First-principles data

Q: What does DFT-PBEsol give for KNa3H4S4 [P1] (remark: doubtful)?
A: The hole mass (harmonic mean over directions) is 2.214 m_e.

Task: estimate the r2SCAN-L result for AuGaSe2 [I-42m].
Answer: hole mass (harmonic mean over directions) 0.586 m_e

Q: What does optB88-vdW give for ScGaAl2N4 [Pm]?
A: The hole mass (harmonic mean over directions) is 3.247 m_e.

Q: What does TASK give for a free-standing 2D crystal of At2 Sn1 [P63mc] (1 layer)?
A: The hole mass (harmonic mean over directions) is 0.867 m_e.

Task: estimate the rVV10 result for a free-standing 2D crystal of S10 Sn4 Zr1 [C2/m] (1 layer).
Answer: hole mass (harmonic mean over directions) 0.383 m_e

Q: What does DFT (r2SCAN) give for Au1 Se3 Sr1 Y1 [P21/m]?
A: The hole mass (harmonic mean over directions) is 0.471 m_e.

Task: estimate the DFT (LDA) result for ScAgHfS4 [Imma].
Answer: hole mass (harmonic mean over directions) 0.328 m_e

Q: What does DFT (LDA) give for ordered GeS0.25Se0.75 [Cmc21]?
A: The hole mass (harmonic mean over directions) is 0.436 m_e.